We ran DFT-PBEsol on orthorhombic In8CuAu (No. 21) (-1.5% equibiaxial strain in (001)) (remark: doubtful) and found that its DOS within ~0.2 eV of E_F is 0.370 states/eV per atom and its ΔE vs. the undeformed cell is 3.858 meV per atom.
We ran DFT (LDA) on trigonal Sn2GeSeTe2 (No. 164) and found that its volume is 27.5 Å3/atom.